Calculated properties

bare Ir(111), O atom (in CO; bonded to C; one of 2 alike) of reacted Mo(CO)6 (split into C4MoO4 (on Ir) and 2 × CO (on Ir)), coverage 0.98 per nm²
functional: r²SCAN ΔSCF on r²SCAN+rVV10 geometries
remark: not checked against measurements; other products may be lower
core-level O 1s binding-energy shift (relative to O bonded to C in gaseous hexacarbonylmolybdenum, after adding the adsorbate-free surface's work function): -2.19 eV
initial-state part of the O 1s shift (relative to O bonded to C in gaseous hexacarbonylmolybdenum, after adding the adsorbate-free surface's work function): -0.11 eV
final-state (screening) part of the O 1s shift (relative to O bonded to C in gaseous hexacarbonylmolybdenum, after adding the adsorbate-free surface's work function): -2.08 eV

In on free-standing 1L h-BN with an H-passivated single-ring hexavacancy, one H on each of its 6 edge atoms
functional: rev-vdW-DF2 on r²SCAN+rVV10 geometries
remark: the same calculation in r2SCAN+rVV10 missed its lab check
binding energy (at its deepest site, against the free atom, positive if bound): 0.50 eV
energy relative to the free atom (at the transition state for passing through): 0.92 eV
energy relative to an adatom on the pristine sheet (at its deepest site): -0.21 eV
energy relative to an adatom on the pristine sheet (at the transition state for passing through): 1.21 eV

Si(110) surface with its remaining dangling bonds terminated by H, reaction Ge2H6(g) → GeH3* + GeH3* (dissociative adsorption) at two bonded surface atoms (bare Ge and bare Ge), 1.25 nm² cell
functional: r²SCAN+rVV10
remark: not checked against measurements; other bonds change too; the product isn't quite the equation's
reaction energy (from the separated reactants to the product): -0.53 eV

MeCHO adsorbed on bare Ru(0001), coverage 0.99 per nm², reacted: split into C2H3O (on Ru) and H (on Ru), 1 C-H bond opened
functional: r²SCAN+rVV10
remark: this method missed its lab check; other products may be lower
reactive adsorption energy from the gas (negative if exothermic): -1.89 eV

rock-salt magnesia, substitutional S on the O site, neutral, 1e20 defects/cm³
functional: HSE06 (partly with r²SCAN force constants) + T-matrix and Boltzmann transport
remark: the same calculation in r2SCAN missed its lab check
lattice thermal conductivity at 200 K: 65.9 W/(m K)
lattice thermal conductivity at 400 K: 32.7 W/(m K)
lattice thermal conductivity at 600 K: 21.5 W/(m K)

Sr-substituted anatase TiO₂ with 1 Sr on the Ti sublattice and 1 vacancy on the O sublattice per 8 f.u., lowest arrangement found, stress-free, space group P1, the ideal anatase cell's axes a ≤ b
functional: r²SCAN+rVV10
remark: not checked against measurements; the anatase cell is probably only metastable; the anatase cell is partly reconstructed
lattice constant a: 3.599 Å
lattice constant b: 3.808 Å
lattice constant c: 10.497 Å
volume per formula unit: 35.64 Å³
largest deviation of a cell angle from 90°: 6.0 degrees

antiparallel two-layer stack whose upper PtSe₂ layer glides over the lower HfS₂ layer from AbC AcB to AbC BaC stacking order, sites lettered from the bottom, anions in capitals, strained to a common lattice
functional: rev-vdW-DF2
remark: not checked against measurements
lattice constant: 3.663 Å
change in the electrostatic potential step (vacuum above minus below): -98.2 mV
switchable 2D polarization (half the magnitude of the change in the vertical dipole per area): 0.435 pC/m

scandium trialuminide (Al₃Sc) (Pm-3m), substitutional P on the Al site
functional: LAK + defect scattering theory
remark: not checked against measurements
residual resistivity in the dilute limit: 6.90 μΩ cm per at.%